Formula	Space group	Case	Theory	Magnetic moment [μB/atom]
NbTiO4	I-4m2, tetragonal	-0.8% biaxial strain in the (001) plane	PW91	0.11
Ni4PtFe3	R-3m, rhombohedral	+2.25% biaxial strain in the (0001) plane	PBE	1.37